PBEsol ΔSCF on r2SCAN+rVV10 geometries run on bare Mo(110), surface Mo atom (bonded to H and 10 Mo, and to C of the adsorbate; level with the adsorbate-free surface's top heavy atom) beside intact adsorbed MeCHO, coverage 0.89 per nm² finished: core-level Mo 3d5/2 binding energy (from the Fermi level, calibrated to one measured line) = 227.72 eV, core-level Mo 3d5/2 binding-energy shift (relative to the substrate's own line) = -0.18 eV